Calculated properties

r²SCAN+rVV10 gives Na2MgHfTe4 (P2/m, monoclinic) a shortest Hf–Te distance of 2.89 Å, a shortest Mg–Te distance of 2.94 Å and a shortest Na–Te distance of 3.14 Å.
r2SCAN predicts that Zr2FePd9 (P4/mmm, tetragonal) has a shortest Fe–Pd distance of 2.75 Å, a NN Pd–Pd separation of 2.75 Å and a shortest Zr–Pd distance of 2.78 Å.
r2SCAN predicts that RbLiCuF6 (Imma, orthorhombic) has a shortest Cu–F distance of 1.79 Å, a shortest Li–F distance of 1.85 Å and a shortest Rb–F distance of 2.74 Å.
r2SCAN predicts that La4O2Se3 (C2/m, monoclinic) has a shortest La–O distance of 2.39 Å and a shortest La–Se distance of 2.95 Å.
r2SCAN predicts that NaCeIrH6 (F-43m, cubic) has a shortest Ir–H distance of 1.70 Å, a shortest Ce–H distance of 2.59 Å and a shortest Na–H distance of 2.59 Å.
r2SCAN gives Y3TiAl8 (R3m, rhombohedral) a NN Al–Al separation of 2.69 Å, a shortest Y–Al distance of 3.12 Å and a shortest Ti–Al distance of 3.16 Å.
r²SCAN+rVV10 gives Sr3ScAs3 (Pnma, orthorhombic) a shortest Sc–As distance of 2.65 Å and a shortest Sr–As distance of 3.08 Å.
r2SCAN predicts that La3Ir2Si3 (Cmcm, orthorhombic) has a shortest Ir–Si distance of 2.42 Å and a shortest La–Si distance of 3.09 Å.
r2SCAN gives CsRhCdH6 (P312, trigonal) a shortest Rh–H distance of 1.65 Å, a shortest Cd–H distance of 2.10 Å and a shortest Cs–H distance of 2.86 Å.
r2SCAN predicts that Sc3Au2In2 (Cmmm) has a NN Au–Au separation of 2.73 Å, a shortest Au–In distance of 2.81 Å, a shortest Sc–Au distance of 2.88 Å and a shortest Sc–In distance of 3.15 Å.
r2SCAN predicts that BiRhF6 (R-3, rhombohedral) has a shortest Rh–F distance of 1.98 Å and a shortest Bi–F distance of 2.27 Å.
r²SCAN+rVV10 gives C6H6ClN5 (P21, monoclinic) a shortest H–N distance of 1.05 Å, a shortest C–H distance of 1.08 Å, a NN N–N separation of 1.30 Å, a shortest C–N distance of 1.33 Å, a NN C–C separation of 1.37 Å and a shortest H–Cl distance of 1.98 Å.
r2SCAN gives Ba2MgAu3Al4 (P-4m2, tetragonal) a shortest Au–Al distance of 2.65 Å, a shortest Mg–Al distance of 2.77 Å and a shortest Ba–Al distance of 3.49 Å.
r2SCAN predicts that Rb3TlBe2F8 (P-3m1, trigonal) has a shortest Be–F distance of 1.52 Å, a shortest Rb–F distance of 2.62 Å and a shortest Tl–F distance of 2.69 Å.
r2SCAN gives FeAl2S4 (I-4, tetragonal) a shortest Al–S distance of 2.26 Å and a shortest Fe–S distance of 2.35 Å.
r2SCAN predicts that In2WO6 (P212121) has a shortest W–O distance of 1.89 Å and a shortest In–O distance of 2.07 Å.
r2SCAN gives Ca4Ta2O9 (Pbcn, orthorhombic) a shortest Ta–O distance of 1.87 Å and a shortest Ca–O distance of 2.22 Å.
r2SCAN gives Rb2CdSnO4 (I-4) a shortest Sn–O distance of 1.96 Å, a shortest Cd–O distance of 2.18 Å and a shortest Rb–O distance of 2.78 Å.
r2SCAN gives TiNb3Ga2N2 (P3m1, trigonal) a shortest Ti–N distance of 2.06 Å, a shortest Nb–N distance of 2.19 Å, a shortest Ti–Ga distance of 2.76 Å and a shortest Nb–Ga distance of 2.81 Å.
r²SCAN+rVV10 predicts that La5BiSb4 (R-3m, rhombohedral) has a shortest La–Sb distance of 3.27 Å and a shortest La–Bi distance of 3.30 Å.
r²SCAN+rVV10 predicts that Tl2Bi2NpS6 (C2/m, monoclinic) has a shortest Np–S distance of 2.70 Å, a shortest Bi–S distance of 2.81 Å and a shortest Tl–S distance of 3.16 Å.
r2SCAN gives La3TaPd12 (P4/mmm, tetragonal) a NN Pd–Pd separation of 2.74 Å, a shortest Ta–Pd distance of 2.74 Å and a shortest La–Pd distance of 2.92 Å.
r²SCAN+rVV10 gives CsPuGeSe4 (P-1, triclinic) a shortest Ge–Se distance of 2.33 Å, a shortest Pu–Se distance of 2.95 Å and a shortest Cs–Se distance of 3.49 Å.
r²SCAN+U predicts that Cs7Fe2O8 (P21/c) has a shortest Fe–O distance of 1.72 Å and a shortest Cs–O distance of 2.85 Å.
r²SCAN+rVV10 gives ordered Cs0.625Rb0.375Br (R-3m, rhombohedral) a shortest Rb–Br distance of 3.47 Å and a shortest Cs–Br distance of 3.54 Å.
r2SCAN predicts that Mn2GaS4 (Fd-3m) has a shortest Ga–S distance of 2.31 Å and a shortest Mn–S distance of 2.50 Å.
r2SCAN gives Fe3Ni (R-3m, rhombohedral) a NN Fe–Fe separation of 2.46 Å and a shortest Fe–Ni distance of 2.46 Å.
r2SCAN gives Ru3Rh (P63/mmc, hexagonal) a NN Ru–Ru separation of 2.64 Å and a shortest Ru–Rh distance of 2.65 Å.
r²SCAN+rVV10 gives TlBiHg2Br4 (Cm, monoclinic) a shortest Bi–Br distance of 2.78 Å, a shortest Bi–Hg distance of 3.05 Å, a NN Hg–Hg separation of 3.10 Å and a shortest Tl–Hg distance of 3.18 Å.
r2SCAN gives Ca6Au2N (P21/c, monoclinic) a shortest Ca–N distance of 2.39 Å and a shortest Ca–Au distance of 2.98 Å.
r2SCAN gives La2Ni4GeP3 (P-4m2, tetragonal) a shortest Ni–Ge distance of 2.35 Å, a shortest Ni–P distance of 2.35 Å and a shortest La–Ni distance of 3.09 Å.
r2SCAN gives Sr2Pt4Zn3Sb (P-4m2) a shortest Pt–Zn distance of 2.52 Å, a shortest Pt–Sb distance of 2.62 Å and a shortest Sr–Pt distance of 3.31 Å.